DFT results

trigonal CuRh2 [P-3m1, trigonal] | r2SCAN meta-GGA | total magnetic moment per atom 0.00 Bohr magnetons per atom